DFT results

gas-phase dissociative ionization e⁻ + MoCl5(NHtBu) → MoCl4(NHtBu)⁺ + Cl + 2 e⁻; PBE0-D3(BJ)//ωB97X-D3(BJ) (remark: not checked against measurements; the neutral has a lower form); 0 K thermochemical limit for the reaction 9.59 eV
N2O adsorbed on fluorinated monoclinic HfO2(001), with 7.6 bridging F per nm², coverage 0.95 per nm², intact; r²SCAN+rVV10 (remark: one of several forms of this termination; the surface is metastable, as it has a lower form); deformation energy of the substrate 0.08 eV; adsorbate distortion energy 0.02 eV; interaction energy between the deformed adsorbate and the deformed surface -0.69 eV; ΔEc,nl on adsorption (nonlocal dispersion term) -0.19 eV; change in vibrational zero-point energy (ZPE) due to adsorption 0.03 eV; ω_max of the adsorbate (harmonic) 2367 cm^-1
amorphous In-Ga-Zn oxide (In:Ga:Zn = 5:1:3), O atom (bonded to 3 In and 1 Ga at 1.97 to 2.40 Å), defect-free, quenched sample 4; HSE06 on r²SCAN geometries (remark: such values missed their lab check; a learned potential made the glass); ¹⁷O C_Q -2.64 MHz
clean W(110), reaction Hf(NMe2)4 → C8H23HfN4* + H* (by C-H scission; Hf(NMe2)4 = tetrakis(dimethylamido)hafnium) at a full inhibitor layer of benzotriazole (bound by benzotriazole → C6H5N3*; 2.0 per nm²), 1.48 nm² periodic slab model; r²SCAN+rVV10; reacting C-H distance at the transition state 1.74 Å; reacting H-W distance at the transition state 1.95 Å; reacting C-W distance at the transition state 3.34 Å